Calculated properties

Q: What does HSE06 hybrid DFT give for chromium-doped wurtzite GaN (4.17% of cation sites) (cell and ions relaxed to zero stress, one Ga₄₆Cr₂N₄₈ SQS cell, single ferroelectric domain) (remark: the same calculation in r2SCAN+rVV10 missed its lab check)?
A: The d33,f with in-plane substrate clamping, along c is 2.20 pm/V.

Q: What does binary-encounter-Bethe (BEB) theory on G0W0 levels//ωB97X-D3(BJ) give for gaseous BH3(NH3) (name: amminetrihydridoboron) (remark: this method missed its lab check)?
A: The maximum total ionisation cross section by electron impact is 6.77 Å².

Task: estimate the r2SCAN meta-GGA result for an O atom (bonded to 3 In and 1 Zn; 3.99 Å from the defect) at interstitial H (charge +1; as a hydroxyl; nearest metals Zn at 2.5 Å, In at 2.6 Å, In at 2.6 Å, In at 2.7 Å and In at 3.1 Å) in indium zinc oxide (amorphous, 1 In per 1 Zn) (remark: such values missed their lab check; a learned potential made the glass; includes a lasting rearrangement of the glass).
Answer: ¹⁷O quadrupolar coupling constant C_Q 2.23 MHz and EFG asymmetry parameter η 0.56

Task: estimate the HSE06 on r2SCAN geometries result for Zn interstitial in a-Nb₂O₅ (q = +2 e, Fermi level in mid-gap, arithmetic mean over the global-minimum sites of the cells) (remark: not checked against measurements; a learned potential made the glass).
Answer: formation energy with μ_Zn set to the energy of an isolated Zn atom -4.09 eV